DFT results

| Compound | System | Method | Remark | Result |
|---|---|---|---|---|
| Ruddlesden-Popper Sr₅Ti₄O₁₃ with 1 La_Sr + 1 Al_Ti in a supercell of 2 formula units | lowest-energy arrangement found, stress-free, space group C2, axes of the ideal Ruddlesden-Popper cell with a ≤ b | PBEsol on r²SCAN+rVV10 geometries | not checked against measurements | mean Born effective charge of Ti along a 6.89 e; mean Born effective charge of Ti along b 6.78 e; mean Born effective charge of Ti along c 6.02 e; mean Born effective charge of Al along a 3.84 e; mean Born effective charge of Al along b 3.89 e; mean Born effective charge of Al along c 3.83 e |
| perovskite CaTiO3 with 1 Cd for Ca in 8 formula units | stress-free, space group Pm, pseudocubic axes a ≤ b ≤ c | PBEsol on r²SCAN+rVV10 geometries | not checked against measurements | mean Born effective charge of Ti along a 6.95 e; mean Born effective charge of Ti along b 6.90 e; mean Born effective charge of Ti along c 6.67 e; mean Born effective charge of O along a -3.13 e; mean Born effective charge of O along b -3.12 e; mean Born effective charge of O along c -3.04 e |